DFT results

* GaFe4 (I4/m): r2SCAN meta-GGA average QTAIM charge of Fe 0.02 e, average QTAIM charge of Ga -0.08 e
* SrAlTcO5 (C2/c): r2SCAN meta-GGA formation energy from the elements -2.58 eV atom⁻¹